Formula  System  Theory  Remark  Result
polar o-ZrO2 co-doped on the cation sublattice with Mg (6.25%) and Ta (12.5%)  all stresses relaxed to zero, one SQS model Zr26Ta4Mg2O64, homogeneous (not domain-wall) switching with polar and spacer layers swapped  HSE06 on r²SCAN+rVV10 geometries  not checked against measurements; the band's highest image may be no saddle; may be too low, as this method's own top may lie elsewhere; another path to the same state is lower  ferroelectric switching energy barrier 15.0 meV per formula unit
polar o-Hf0.5Zr0.5O2 co-doped on the cation sublattice with Y (12.5%) and W (6.25%)  zero stress, single Hf13Zr13Y4W2O64 SQS, homogeneous polarization switching via the tetragonal phase  HSE06 on r²SCAN+rVV10 geometries  not checked against measurements  ferroelectric switching energy barrier 20.1 meV per formula unit
La-doped wurtzite ZnO with La on 12.5% of cation sites and charge-compensating vacancies on 6.25% of cation sites  fully relaxed, one Zn39La6O48 SQS, uniform switching through the layered hexagonal (P6_3/mmc) structure  HSE06 on r²SCAN+rVV10 geometries  not checked against measurements  ferroelectric switching energy barrier 159.5 meV per formula unit
wurtzite GaN with Mg on 12.5% of the cation sites and Mo on 4.17% of the cation sites  stress-free, one quasi-random Ga40Mg6Mo2N48 cell, lowest unconstrained path found for polarization reversal in 48 formula units  PBEsol  not checked against measurements  ferroelectric switching energy barrier 94.9 meV per formula unit
Ga-doped wurtzite Zn0.67Mg0.33O with Ga on 8.33% of cation sites and charge-compensating vacancies on 4.17% of cation sites  zero pressure, single Zn26Mg16Ga4O48 SQS realization, lowest switching path found with all atoms free to move independently, 48 f.u.  PBEsol  not checked against measurements  ferroelectric switching energy barrier 14.9 meV per formula unit
GaN (wurtzite), Zn content 16.7% and Ti content 16.7% of cation sites  (0001) epitaxial film, -2% biaxial strain, alloy modeled by one Ga32Zn8Ti8N48 SQS, polarization reversal of 48 formula units along the lowest path found without constraints  r2SCAN  not checked against measurements  ferroelectric switching energy barrier 102.1 meV per formula unit
wurtzite ZnO with Se on 8.33% of the anion sites  stress-free, Zn48O44Se4 cell, uniform polarization reversal through the layered hexagonal structure  r²SCAN+rVV10  not checked against measurements  ferroelectric switching energy barrier 173.7 meV per formula unit; energy of the switched state relative to the initial state, with the dopant sites unchanged 0.0 meV per formula unit; P_s = ΔP/2 along the c axis 81.8 μC cm⁻²
polar orthorhombic (Pca21) ZrO2 with Sr on 6.25% of the cation sites and Ta on 12.5% of the cation sites  stress-free, one quasi-random Zr26Ta4Sr2O64 cell, lowest unconstrained path found for polarization reversal in 32 formula units  PBEsol  not checked against measurements; its saddle is one of uniform reversal  ferroelectric switching energy barrier 16.8 meV per formula unit
AlN (wurtzite), Sr content 8.33% and Hf content 8.33% of cation sites  zero pressure, single Al40Sr4Hf4N48 SQS realization, lowest switching path found with all atoms free to move independently, 48 f.u.  LDA  not checked against measurements  ferroelectric switching energy barrier 78.4 meV per formula unit
wurtzite-structure AlN with 33.3% of its cation sites occupied by Y  (0001) film, +2% biaxial strain, Al32Y16N48 SQS cell, homogeneous polarization switching via the h-BN-like structure  r2SCAN  not checked against measurements  ferroelectric switching energy barrier 239.4 meV per formula unit; energy of the switched state relative to the initial state, with the dopant sites unchanged 0.8 meV per formula unit
polar orthorhombic (Pca21) HfO2 with Ca on 3.12% of the cation sites and Nb on 6.25% of the cation sites  stress-free, one quasi-random Hf29Nb2CaO64 cell, uniform polarization reversal through the tetragonal structure  r2SCAN  not checked against measurements  ferroelectric switching energy barrier 68.4 meV per formula unit; energy of the switched state relative to the initial state, with the dopant sites unchanged -4.1 meV per formula unit; P_s = ΔP/2 along the c axis 52.1 μC cm⁻²
polar orthorhombic (Pca21) ZrO2 with Sn on 6.25% of the cation sites  0% biaxially strained (001) film, disorder represented by a single Zr30Sn2O64 SQS, concerted polarization flip via Pbcm as the oxygens pass between cations from one side of their plane to the other  LDA  not checked against measurements  ferroelectric switching energy barrier 131.9 meV per formula unit; energy of the switched state relative to the initial state, with the dopant sites unchanged 0.2 meV per formula unit; P_s = ΔP/2 along the c axis 67.7 μC cm⁻²